Simulation summary

Crystal	Symmetry	Case	Theory	Remark	Result
gas-phase ligand exchange TaH3Cp2 + AlCl3 → TaH3CpCl + AlCpCl2	-	-	transition-state theory with Eckart tunneling on PBE0-D3(BJ)//ωB97X-D3(BJ)	not checked against measurements; the pair may be trapped as a complex	log10 of the rate constant in cm³ molecule⁻¹ s⁻¹ (100 °C, high-pressure limit) -25.9; log10 of the rate constant in cm³ molecule⁻¹ s⁻¹ (200 °C, high-pressure limit) -23.7; log10 of the rate constant in cm³ molecule⁻¹ s⁻¹ (300 °C, high-pressure limit) -22.2; log10 of the rate constant in cm³ molecule⁻¹ s⁻¹ (400 °C, high-pressure limit) -21.1
wurtzite aluminum nitride	-	B-O pair (B(Al)–O(N)), charge -1, C1 but nearly Cs symmetry, atom: the defect's O, with 3 Al as neighbours	r²SCAN	-	single-atom (Einstein) wavenumber (stiffest axis, with all other atoms held) 617 cm-1; single-atom (Einstein) wavenumber (middle axis, with all other atoms held) 595 cm-1; single-atom (Einstein) wavenumber (softest axis, with all other atoms held) 377 cm-1
monoclinic zirconium dioxide	#14	C-Si pair (C(O)–Si(Zr)), charge -1, spin 1/2, on the O site with 4 Zr at a mean 2.21 Å, about C1 symmetry, nucleus: Zr with 6 O at 2.03 to 2.35 Å and 1 C at 2.35 Å, 2.35 Å from the atom with the most spin	r2SCAN on HSE06 geometries	this charge is never the stable one; the isotropic part lacks core polarization; in a test radical the isotropic part was over 25% off the all-electron value	axial ⁹¹Zr hyperfine coupling b (A∥ = a + 2b) -3.64 MHz
alpha-quartz SiO2	P3221	Al on Si's site next to Hf on Si's site, charge 0, spin 1/2, about C1 symmetry	PBEsol on HSE06 geometries	HSE06, which gave the structure, may spread the hole too far	net spin on all the Al atoms -0.01 electrons; net spin on all the Hf atoms 0.00 electrons; net spin on all the O atoms 1.01 electrons; net spin on all the Si atoms 0.00 electrons
ligand exchange reaction [Ce(H₂O)₈]³⁺ + C₃H₆NO₂⁻ → [Ce(C₃H₆NO₂)(H₂O)₇]²⁺ + H₂O in water	-	ligand, in any protonation state: L-alaninate	ωB97M-V/SMD//B3LYP-D4 with 12 explicit outer waters	this method missed its lab check; the method's mean absolute error on like measurements is 2.5 log units	log10 of the binding constant at 25 °C 2.5; standard Gibbs energy of reaction at 25 °C -14.1 kJ/mol
N-substituted ZnTe (F-43m, 3.12% N occupancy on the Te site, 5.6×10²⁰ cm⁻³)	-	neutral dopants in a periodic supercell, undoped r2SCAN+rVV10 lattice parameters	r²SCAN	not checked against measurements	mean linear lattice strain if the cell were freed -0.843 %; linear lattice strain per dopant density -15.16 Å³; computed change in the band gap from the dopants' lattice strain alone 0.130 eV
hydroxylated α-Al2O3(0001), with 15.3 bridging OH per nm²	-	intact adsorbed Al(OiPr)3, coverage 0.73 per nm²	r2SCAN on r2SCAN+rVV10 geometries	-	shift of the vacuum level by the adsorbate (relative to the adsorbate-free surface) 0.13 eV
cassiterite (stannic oxide)	-	Ag-on-Sn substitution, charge -1, spin 1, about D2h symmetry, nucleus: Sn with 6 O at 2.02 to 2.08 Å, 3.19 Å from the atom with the most spin, mean of 2 alike	r2SCAN on HSE06 geometries	the isotropic part lacks core polarization	isotropic ¹¹⁹Sn hyperfine coupling a 108 MHz; axial ¹¹⁹Sn hyperfine coupling b (A∥ = a + 2b) -2.35 MHz